DFT results

1. (001) MnP-type TeZr surface, 3.5 Å film: DFT (LDA) density of electronic states g(E) within roughly 0.2 eV on either side of the Fermi level 1.727 states/eV per atom
2. Ag2BrCl [P4/mmm]: DFT-PBEsol calculated E_gap 0.38 eV
3. SnGeN2 [Ima2], (010) surface, 3.9 Å film: DFT-HSE06 VBM depth below vacuum 5.44 eV
4. (010) CoIn2Na3O6 surface [C2/m, no. 12], 14.1 Å film: DFT-PBEsol electron affinity (EA) 3.15 eV
5. BaO6SrTi2 [R3m, no. 160], V_Ti× center (site 1 of 2), 30-atom cell, from the pure elements: AM05 (remark: doubtful: it includes the strain energy of another functional's geometry) formation enthalpy 14.95 eV
6. BrCl5CsPdRb [Imm2, no. 44]: DFT-HSE06 (remark: doubtful: it includes the strain energy of another functional's geometry) E_mix (ref. CsRbPdCl6 and CsRbPdBr6, both F-43m) 1.791 meV/atom
7. (11-20) AsCo2I surface [P-6m2, no. 187], 10.8 Å film: DFT-PBE (remark: doubtful: it includes the strain energy of another functional's geometry) γ_surf 0.35 J m⁻²
8. TiPt2S2Se4, sheet: DFT-PBEsol effective mass of electrons 0.72 m₀
9. (11-20) CdSe2Zn surface [P3m1, no. 156], 6.1 Å film: PW91+U (remark: doubtful: it includes the strain energy of another functional's geometry) γ_surf 0.24 J m⁻²
10. CdInGaS4 [Ama2]: DFT-PBEsol E_f -0.64 eV per atom
11. (100) BiInNi2 surface [Pmn2_1, no. 31], 8.1 Å film: PET-OMat-S (machine-learned potential) γ_surf 0.84 J m⁻²
12. (11-20) Al2Ga2N3P surface [P3m1, no. 156], 8.3 Å film: DFT (LDA) calculated direct band gap 0.736 eV